## NbAl3 (I4/mmm)
r2SCAN results
bulk modulus (uniform strain with no internal relaxation): 137 GPa

## Ru(0001) surface, no adsorbates or surface termination groups, reaction Et* → CH2=CH2* + H* (ligand's decomposition on a metal; following C2H6 → Et* + H), cell cross-section 1.01 nm² parallel to the surface
transition-state theory on r2SCAN+rVV10 results
log10 of the rate constant of crossing the barrier in s⁻¹ (100 °C): 11.8
log10 of the rate constant of crossing the barrier in s⁻¹ (200 °C): 12.0
log10 of the rate constant of crossing the barrier in s⁻¹ (300 °C): 12.2

## gas-phase reaction Al(CH3CH(CH2)CH3)2F → Al(CH3CH(CH2)CH3)F + CH3CH(CH2)CH3
PBE0-D3(BJ) results
remark: not checked against measurements
reaction enthalpy at 298 K: 311.1 kJ/mol
reaction entropy at 298 K and 1 bar: 196 J/(mol K)

## rhodium aluminide (RhAl) (Pm3̄m), carbon atoms inserted at random interstitial positions, mean over directions with stationary atoms, 6.1 defects for every 100 sites of the host lattice
LDA + Kubo-Greenwood on PBEsol geometries results
remark: not checked against measurements; a cell changed shape, which a film might not allow
residual resistivity: 84.6 μΩ cm
residual resistivity per defect concentration: 14 μΩ cm per % of sites